Computed values

formula; space group; theory; result
Au3Mg4; I4/mmm; PET-OMat-S (machine-learned potential); volume 19 Å³/atom
CuCNS; P63mc; r2SCAN; hole mass (harmonic mean over directions) 0.790 m_e